- Y₂HfTe₅ (No. 12): r²SCAN+rVV10 magnetic moment 0.0 μB per atom
- YIrSn (No. 189): r2SCAN meta-GGA magnetic moment 0.0 μB per atom
- NaZn(CO₃)(OH) (No. 7): r2SCAN meta-GGA magnetic moment 0.0 μB per atom
- BaLaGaO₄ (No. 19): r2SCAN meta-GGA magnetic moment 0.0 μB per atom